3C-SiC [F-43m], Pt on Si's site, 3C polytype, charge -1, spin 3/2, about Td symmetry, nucleus: C with 4 Si at 1.88 to 1.89 Å, 5.66 Å from the atom with the most spin, mean of 4 alike by DFT-HSE06 => principal ¹³C hyperfine coupling constant of smallest magnitude 1.07 MHz, ¹³C hyperfine principal value A2 (intermediate in magnitude) 1.07 MHz, largest-magnitude principal value of the ¹³C hyperfine tensor 1.27 MHz, core-polarization contribution to the ¹³C isotropic hyperfine coupling constant 0.02 MHz
cubic diamond (C), complex formed by substitutional O and substitutional O, charge -1, spin 1/2, about Cs symmetry, nucleus: C with 4 C at 1.49 to 1.55 Å, 1.49 Å from the atom with the most spin by DFT-HSE06 => principal ¹³C hyperfine coupling constant of smallest magnitude -22.5 MHz, ¹³C hyperfine principal value A2 (intermediate in magnitude) -24.7 MHz, largest-magnitude principal value of the ¹³C hyperfine tensor -25.8 MHz, core-polarization contribution to the ¹³C isotropic hyperfine coupling constant 3.26 MHz